Task: estimate the DFT-PBEsol result for PbRu2NbO6 [P4/mmm].
Answer: spin polarization near E<sub>F</sub> 26.31 %